Calculated properties

- BaPbSe2 (space group R-3m): HSE06 formation energy -1.43 eV/atom
- Mg2PbGeN4 (space group Pmn2_1): PET-OMat-S (machine-learned potential) formation energy -0.28 eV/atom
- In2Ga3AlSb6 (space group Pmm2): optB88-vdW (remark: doubtful: it includes the strain energy of another functional's geometry) formation energy -0.14 eV/atom
- HfIrAl (space group F-43m): HSE06 (remark: doubtful: it includes the strain energy of another functional's geometry) formation energy -0.80 eV/atom
- ZrSiO4 (space group I-4m2): r2SCAN formation energy -3.12 eV/atom [observed: ZrSiO4 (zircon, I41/amd): formation enthalpy = -2033.4 kJ/mol]
- RhAu3 (space group Pm-3m): HSE06 formation energy 0.19 eV/atom
- SnC5Si2 (space group I-4): PET-OMAD-S (machine-learned potential) formation energy 0.48 eV/atom
- CuLuS2 (space group R-3m): r2SCAN formation energy -1.41 eV/atom
- Mg2ZrSO3 (space group Cm): optPBE-vdW formation energy -2.76 eV/atom
- RbMg3ZnPAs2 (space group Pmm2): PET-OMAD-S (machine-learned potential) formation energy -0.56 eV/atom
- BaCoSiO6 (space group P312): r2SCAN (remark: not the ground state) formation energy -1.96 eV/atom
- MgPdTe (space group F-43m): LDA formation energy -0.72 eV/atom